1. amorphous In-Ga-Zn oxide (In:Ga:Zn = 5:1:6), O atom (bonded to 1 In and 3 Zn; 3.24 Å from the defect) at an O vacancy holding one H (charge +1; as H on metal; the missing O was bonded to 1 In, 1 Ga and 2 Zn; nearest metals Ga at 1.8 Å, Zn at 2.0 Å, In at 2.1 Å, Zn at 2.7 Å and Zn at 3.0 Å): DFT (r2SCAN) (remark: not checked against measurements; a learned potential made the glass; without the cell's charged background, about 0.2 eV higher per unit of positive charge; with the core hole its sign may differ) ΔE$_B$(O 1s, initial state) with respect to the pristine-film O average 0.15 eV, initial-state contribution to the O 1s binding energy shift, referenced to the same atom with no defect present 0.11 eV
2. amorphous InGaZnO_x (In/Ga/Zn molar ratio 1/4/1), O atom (bonded to 2 In and 1 Ga; 2.78 Å from the defect) at interstitial H (charge -1; as H on metal; nearest metals In at 1.9 Å, In at 2.0 Å, Zn at 2.8 Å, In at 2.9 Å and Ga at 3.2 Å): DFT (r2SCAN) (remark: not checked against measurements; a learned potential made the glass; usually not the lowest form at this charge; without the cell's charged background, about 0.2 eV higher per unit of positive charge; with the core hole its sign may differ) ΔE$_B$(O 1s, initial state) with respect to the pristine-film O average -1.00 eV, initial-state contribution to the O 1s binding energy shift, referenced to the same atom with no defect present -0.06 eV
3. amorphous InGaZnO_x (In/Ga/Zn molar ratio 1/3/2), O atom (bonded to 2 Ga and 1 Zn; 3.39 Å from the defect) at interstitial H (charge -1; as H on metal; nearest metals Zn at 1.6 Å, In at 2.1 Å, Ga at 2.4 Å, Ga at 3.1 Å and Ga at 3.2 Å): DFT (r2SCAN) (remark: not checked against measurements; a learned potential made the glass; usually not the lowest form at this charge; includes a lasting rearrangement of the glass; without the cell's charged background, about 0.2 eV higher per unit of positive charge; with the core hole its sign may differ) ΔE$_B$(O 1s, initial state) with respect to the pristine-film O average 0.33 eV, initial-state contribution to the O 1s binding energy shift, referenced to the same atom with no defect present -0.02 eV
4. Ga-Zn-O in the amorphous phase (Ga:Zn at. ratio 5:1), O atom (bonded to 2 Ga and 1 Zn; to 3 Ga and 1 Zn without the defect; 3.19 Å from the defect) at an O vacancy (charge 0; the missing O was bonded to 2 Ga and 2 Zn; nearest metals Zn at 1.6 Å, Ga at 1.6 Å, Zn at 2.2 Å, Ga at 2.3 Å and Ga at 3.2 Å): DFT (r2SCAN) (remark: not checked against measurements; a learned potential made the glass; with the core hole its sign may differ) ΔE$_B$(O 1s, initial state) with respect to the pristine-film O average -0.36 eV, initial-state contribution to the O 1s binding energy shift, referenced to the same atom with no defect present -0.45 eV
5. amorphous InGaZnO4 of low density (4.75 g/cm³), O atom (bonded to 2 Ga and 1 Zn; 2.89 Å from the defect) at an O vacancy holding one H (charge +1; as H on metal; the missing O was bonded to 2 In and 1 Ga; nearest metals Ga at 1.7 Å, In at 2.1 Å, Zn at 3.3 Å, In at 3.4 Å and In at 3.6 Å): DFT (r2SCAN) (remark: not checked against measurements; a learned potential made the glass; includes a lasting rearrangement of the glass; without the cell's charged background, about 0.2 eV higher per unit of positive charge; with the core hole its sign may differ) ΔE$_B$(O 1s, initial state) with respect to the pristine-film O average 0.29 eV, initial-state contribution to the O 1s binding energy shift, referenced to the same atom with no defect present 0.20 eV
6. amorphous InGaZnO_x (In/Ga/Zn molar ratio 1/1/2), O atom (of a hydroxyl; neighbours Zn at 2.06 Å (which has 5 O), Zn at 2.12 Å (5 O), In at 2.20 Å (5 O); H at 0.995 Å; 1.0 Å from the defect) at interstitial H (charge -1; as a hydroxyl; nearest metals In at 2.5 Å, In at 2.6 Å, Zn at 2.6 Å, Zn at 2.8 Å and In at 2.9 Å): DFT (r2SCAN) (remark: not checked against measurements; a learned potential made the glass; metals trap two of the electrons, and in HSE06 such forms are almost never as stable as charge +1; without the cell's charged background, about 0.2 eV higher per unit of positive charge; with the core hole its sign may differ) ΔE$_B$(O 1s, initial state) with respect to the pristine-film O average -0.05 eV, initial-state contribution to the O 1s binding energy shift, referenced to the same atom with no defect present 0.60 eV
7. amorphous InGaZnO_x (In/Ga/Zn molar ratio 4/1/1), O atom (bonded to 3 In; 2.67 Å from the defect) at interstitial H (charge -1; as a hydroxyl; nearest metals In at 2.3 Å, Zn at 2.4 Å, In at 2.5 Å, Zn at 2.5 Å and In at 2.7 Å): DFT (r2SCAN) (remark: not checked against measurements; a learned potential made the glass; it may ionize in a larger cell; metals trap two of the electrons, and in HSE06 such forms are almost never as stable as charge +1; without the cell's charged background, about 0.2 eV higher per unit of positive charge; with the core hole its sign may differ) ΔE$_B$(O 1s, initial state) with respect to the pristine-film O average -0.45 eV, initial-state contribution to the O 1s binding energy shift, referenced to the same atom with no defect present -0.19 eV
8. amorphous In-Zn oxide (In:Zn = 5:1), O atom (bonded to 4 In; 3.72 Å from the defect) at an O vacancy (charge 0; the missing O was bonded to 3 In; nearest metals In at 1.9 Å, In at 2.5 Å, In at 2.5 Å, In at 3.1 Å and In at 3.3 Å): DFT (r2SCAN) (remark: not checked against measurements; a learned potential made the glass; it may ionize in a larger cell; with the core hole its sign may differ) ΔE$_B$(O 1s, initial state) with respect to the pristine-film O average 0.14 eV, initial-state contribution to the O 1s binding energy shift, referenced to the same atom with no defect present 0.07 eV